At the r2SCAN+rVV10 level, rhombohedral TmTlTe₂ [R3̄m] (remark: 4f moments left out) shows a total magnetic moment per atom of 0.00 μB/atom.

According to r2SCAN, NaAl4W3Re4O27 [Pmc21] (wavelength: 633, thickness: 10) has a C* of 42, a total solar absorptance of a smooth, flat surface of 48 %, a visible light transmission (VLT) at 10 nm film thickness of 96 %, a hyperbolic window width ΔE of 0.88 eV, a reflectance contrast between polarisations at 633 nm of 62 points and an average C_abs/V of a small sphere in water (λ = 400–700 nm) of 10.9 μm² per μm³.